Calculated properties

| compound | symmetry | functional | position of the reflectivity dip [nm] | minimum reflectance of the dip [%] |
|---|---|---|---|---|
| ZrNiPt2 | P4/mmm | r2SCAN meta-GGA | 530 | 57 |
| Ag6TeS2 | C2/m | r²SCAN+rVV10 | 440 | 29 |